How well do first-principles methods describe CaMnSb2 (Pnma)?

Density. Measurements give 5.43 g/cm³ (SrZnSb2 type, single crystal, X-ray density, X-ray diffraction). Calculations give 5.36 g/cm³ with r2SCAN and 5.48 g/cm³ with r²SCAN+rVV10.